Simulation summary

According to GGA-PBEsol, Ta substituting for In in rock-salt InP (Fm-3m) (1 in 16) has a density of states within about 0.4 eV of the Fermi energy of 0.419 states/eV per atom.
According to GGA-PBEsol, orthorhombic Ir4PtCu (Amm2, no. 38) has a density of states within about 0.4 eV of the Fermi energy of 1.224 states/eV per atom.
According to r2SCAN+D3(BJ), a neutral Ge antisite on the Ga site (Ge_Ga) (4-fold site) in orthorhombic Sr2Zn4Ga3Ge (C222, no. 21) (calculated in a cell of 30 atoms) has a density of states within about 0.4 eV of the Fermi energy of 0.319 states/eV per atom.
At the DFT-LDA level, C replacing Si (C_Si) in orthorhombic Sr2AgGeSi2 (Fmmm, no. 69) (1 out of 8) shows a density of states within about 0.4 eV of the Fermi energy of 0.263 states/eV per atom.
According to HSE, orthorhombic Ta2ReMn (Pmma, no. 51) has a density of states within about 0.4 eV of the Fermi energy of 0.200 states/eV per atom, a Voigt–Reuss–Hill shear modulus of 158.9 GPa, an E_VRH of 400.1 GPa, a highest phonon frequency at q = 0 for the cell used in the calculation of 302.5 cm⁻¹, a Poisson's ratio (Voigt–Reuss–Hill average) of 0.259 and a polycrystalline longitudinal sound velocity of 5.451 km/s.
According to AM05, Au replacing Co (Au_Co) in orthorhombic HfCoSi (Pnma, no. 62) (1 out of 8) has a density of states within about 0.4 eV of the Fermi energy of 0.672 states/eV per atom.
According to DFT-LDA, a neutral In antisite on the Zr site (In_Zr) in cubic ZrIn6 (Fm-3m, no. 225) (calculated in a cell of 28 atoms) has a density of states within about 0.4 eV of the Fermi energy of 0.484 states/eV per atom.
At the HSE level, In replacing Zn (In_Zn) (next to 8 Hf, 1 Pt and 5 Zn) in tetragonal Hf5PtZn4 (P4/mmm, no. 123) (1 out of 16) shows a density of states within about 0.4 eV of the Fermi energy of 0.432 states/eV per atom.